Calculated properties

r²SCAN gives an additional Cl atom in a-Ta₅₀N₃₂O₁₈ (in one cell, at the most stable site, with nearby atoms Ta 2.45, Ta 2.47, Ta 2.60, O 2.68, O 2.70, O 2.79, O 2.80 Å away) (remark: a most stable site has a host atom moved to another place, and a lower one may have been missed; a learned potential made the glass) a QTAIM charge on Cl of -0.62 e, an approximate volume change per added Cl atom of 12.4 Å³ and a maximum atomic displacement in the host (occurring for O) of 4.23 angstrom.
r²SCAN on r²SCAN+rVV10 geometries predicts that a Cl atom (bonded to Al, and to Ir of the surface) of intact adsorbed AlMeCl2 on (111) surface of iridium with 25% of its fcc hollows occupied by oxygen in a 2×2 superstructure (surface coverage 0.98 nm⁻²) (remark: at best metastable, as a reacted form is lower) has a net Bader charge of the chlorine atom in the ground state of -0.61 e, a QTAIM charge of Cl in the presence of the core hole, including the hole's charge of -0.04 e and a core-hole-induced increase in the adsorbate's Bader electron count (overestimates CT) of 0.42.
r²SCAN on r²SCAN+rVV10 geometries predicts that a Cl atom (bonded to Mo) of intact adsorbed MoO2Cl2 on bare Si₀.₅Ge₀.₅(100) slab with surface dimers buckled in a p(2 × 2) pattern (surface coverage 0.82 nm⁻²) (remark: one random arrangement of the alloy; at best metastable, as a reacted form is lower; less sure, as electrons probably drifted into a level that the hole pulls down) has a QTAIM charge of Cl in the presence of the core hole, including the hole's charge of 0.09 e and a core-hole-induced increase in the adsorbate's Bader electron count (overestimates CT) of 0.55.
r²SCAN on r²SCAN+rVV10 geometries gives a Cl atom (bonded to Ti of the surface) of reacted SiH3Cl (split into SiH3 (on Si and Ti) and Cl (on Ti)) on bare TiSi₂ (001) substrate (C54 phase) (surface coverage 0.64 nm⁻²) (remark: the thin slab distorts; the surface is metastable, as it has a lower form; other products may be lower) a net Bader charge of the chlorine atom in the ground state of -0.64 e, a QTAIM charge of Cl in the presence of the core hole, including the hole's charge of -0.01 e and a core-hole-induced increase in the adsorbate's Bader electron count (overestimates CT) of 0.45.
r²SCAN gives a Cl interstitial defect in niobium(IV) carbide (Fm3̄m, No. 225) (minimum-energy configuration, Cl_C plus kicked-out C, Cl coordination 6 Nb + 6 C, off-lattice host C) a net Bader charge of chlorine of -0.83 e and a QTAIM atomic basin volume of Cl of 14.9 Å³.
r²SCAN on r²SCAN+rVV10 geometries predicts that a Cl atom (bonded to 3 Ni of the surface) of the adsorbed product of the step MoCl5 → MoCl4* + Cl* on Ni(111) (clean surface) (surface coverage 1.20 nm⁻²) (remark: the product may have lower forms) has a net Bader charge of the chlorine atom in the ground state of -0.49 e, a QTAIM charge of Cl in the presence of the core hole, including the hole's charge of -0.02 e and a core-hole-induced increase in the adsorbate's Bader electron count (overestimates CT) of 0.64.
r²SCAN on r²SCAN+rVV10 geometries gives a Cl atom (bonded to Cl, and to Ga of the surface) of intact adsorbed Cl2 on bare (110) face of In₀.₅Ga₀.₅As (surface coverage 0.69 nm⁻²) (remark: the alloy is an ordered stand-in; at best metastable, as a reacted form is lower) a net Bader charge of the chlorine atom in the ground state of -0.26 e.
r²SCAN gives a pair made of Mo at the W position and Cl at the S position in 2H-tungsten disulphide (P6₃/mmc, No. 194) (2H polytype, at the measured lattice, charge +1, atom: Cl with 1 Mo at 2.46 Å, 2 W at 2.46 Å and 7 S at 3.16 to 3.18 Å, part of the defect) a net Bader charge on Cl in the ground state of -0.50 e.
r²SCAN on r²SCAN+rVV10 geometries predicts that a Cl atom (bonded to Si, and to Si of the surface) of intact adsorbed SiMe3Cl on bare 4H-SiC(11-20) (coverage 0.93 per nm²) (remark: at best metastable, as a reacted form is lower) has a net Bader charge of the chlorine atom in the ground state of -0.78 e, a QTAIM charge of Cl in the presence of the core hole, including the hole's charge of -0.08 e and a core-hole-induced increase in the adsorbate's Bader electron count (overestimates CT) of 0.17.